crystal & symmetry & case & theory & remark & result \\
\hline
A15 V3Si & Pm-3n & As substituting for Si, 25% As & r2SCAN+rVV10 & doubtful & density of states within about 0.4 eV of the Fermi level 0.977 states/eV per atom \\
WPtS3Te & P3m1 & Fe substituting for W, 1 in 4 & rev-vdW-DF2 & - & density of states within about 0.4 eV of the Fermi level 0.600 states/eV per atom; spin polarisation near the Fermi level 8.42 %; net spin moment of the cell 1.571 μB; largest spin moment on one atom 1.660 μB \\
rhombohedral Co2 Ni2 Ru1 & R-3m & manganese on the nickel site, doped with 25% manganese & r²SCAN & - & density of states within about 0.4 eV of the Fermi level 1.066 states/eV per atom; spin polarisation near the Fermi level -38.19 %; net spin moment of the cell 12.22 μB; largest spin moment on one atom 2.980 μB \\
tetragonal C1 Ge2 Si1 & P-4m2 & neutral silicon on the carbon site, cell size N_atoms = 32 & r²SCAN & - & density of states within about 0.4 eV of the Fermi level 0.046 states/eV per atom \\
cubic Cu & Fm-3m & neutral interstitial nitrogen atom, cell size N_atoms = 27 & PW91 & - & density of states within about 0.4 eV of the Fermi level 0.297 states/eV per atom \\
GeSiCSn & R3m & - & PBE+D3 & - & density of states within about 0.4 eV of the Fermi level 0.058 states/eV per atom \\
trigonal C1 Ge1 Si2 & P3m1 & - & GFN1-xTB (tight binding) & - & density of states within about 0.4 eV of the Fermi level 0.108 states/eV per atom \\
rhombohedral Hf2 N1 O1 & R-3m & - & GGA-PBEsol & - & density of states within about 0.4 eV of the Fermi level 0.382 states/eV per atom \\
trigonal C1 Ge6 Si1 & P3m1 & - & GFN1-xTB (tight binding) & - & density of states within about 0.4 eV of the Fermi level 0.146 states/eV per atom \\
C15 ScIr2 & - & platinum on the iridium site, doped with 6.25% platinum & r²SCAN & - & density of states within about 0.4 eV of the Fermi level 0.712 states/eV per atom \\
cubic Ag3 As1 S4 & P-43m & neutral arsenic on the sulfur site, cell size N_atoms = 32 & r²SCAN & doubtful & density of states within about 0.4 eV of the Fermi level 0.203 states/eV per atom \\
2H-Ag & - & - & LDA & - & density of states within about 0.4 eV of the Fermi level 0.283 states/eV per atom \\